Calculated properties

DFT-PBEsol gives tetragonal In4GaAl3P8 (space group P-4m2) a mean electron effective mass of 0.16 m_e. DFT (r2SCAN) gives trigonal CaBiPO6 (space group P312) a mean electron effective mass of 0.50 m_e. hybrid DFT (HSE06) gives Na2HgTe2 (space group I4/mmm) a mean electron effective mass of 0.26 m_e. TASK predicts that monoclinic PtCl3I (space group C2/m) has a mean electron effective mass of 0.65 m_e. TASK gives trigonal Ca2PbTe3 (space group P-3m1) (remark: doubtful) a mean electron effective mass of 0.36 m_e. DFT (r2SCAN) predicts that monoclinic Ga2B2AsP3 (space group Pm) has a mean electron effective mass of 0.45 m_e. hybrid DFT (HSE06) predicts that rhombohedral RbICl2 (space group R-3m) has a mean electron effective mass of 0.86 m_e. DFT-PBEsol gives tetragonal Pb2SSe (space group I-42d) (remark: doubtful) a mean electron effective mass of 0.46 m_e.